* TiCoSi [Pnma], (100) surface plane, 12.2 Å thick: MACE-MPA-0 (machine-learned potential) specific surface energy 2.80 J/m^2
* Ti₂Sn₂TeS₃Se₄, 2D sheet: GGA-PBE mixing enthalpy ΔH_mix with respect to TiSnS₂Se₂ and TiSnTe₂Se₂ in the same 2D structure -0.010 meV per atom
* 1T-HfSe₂ [P-3m1], 2D sheet, layer count 2: rVV10 IP 5.52 eV
* BiAsSeTe2 [R3m]: PBE+D3(BJ) heat of formation -0.16 eV per atom
* Al₂InGa₃N₆ [P31m]: rSCAN (remark: doubtful: it includes the strain energy of another functional's geometry) heat of formation -0.87 eV per atom
* PdNiSi₂ [Pmc2₁], (010) surface plane, 17.5 Å thick: GGA-PBEsol specific surface energy 2.05 J/m^2
* SnSi2C3 [Imm2], B substituting for C (4-fold site), 1 in 15: SevenNet-l3i5+D3(BJ) (machine-learned potential) substitutional energy 0.63 eV
* CaZn₂P₂ [P-3m1]: GGA-PBEsol calculated largest gap near E_F 0.730 eV, calculated energy gap between occupied and unoccupied states 0.730 eV
* TiSSe [P-3m1], 2D sheet, layer count 4: PBE+D3(BJ) WF 5.90 eV
* Ga3Al2Sb5 [Cm], neutral Sb vacancy (site 4 of 5), 30-atom cell, from the pure elements: vdW-DF-cx (remark: doubtful: it includes the strain energy of another functional's geometry) formation energy E_f 3.06 eV
* AlBN2 [Pmc21], (010) surface, 5.0 Å film: r²SCAN IP 6.31 eV
* bcc Fe [Im-3m], (001) surface, 5.7 Å film: GGA-PBEsol total magnetic moment per atom 2.74 Bohr magnetons per atom
* Co₂FeSi [Fm-3m], (110) surface plane, 7.9 Å thick: GGA-PBE nearest-neighbor distance averaged over all atoms 2.385 Å, film thickness measured between the outermost atomic centers 6.042 Å, shortest interatomic distance 2.338 Å
* Ge₃CSi₄O₁₆ [C2]: GGA-PBE ρ_calc 2.953 g/cm³, nearest-neighbor distance averaged over all atoms 1.596 Å, cell length a 15.51 Å, b 6.966 Å, c-axis length 6.973 Å, β (conventional cell) 116.7 deg
* GeSi3 [P3m1], P substituting for Ge (site 3 of 3), 1 in 9: GGA-PBEsol calculated energy gap between occupied and unoccupied states 0.000 eV
* ordered PbTe₀.₇₅S₀.₂₅ [Pm-3m]: PET-MAD-S 1.6 (machine-learned potential) (remark: doubtful: the cell and its end members may not have kept one structure) mixing enthalpy with respect to Fm-3m PbS and Fm-3m PbTe 62.46 meV per atom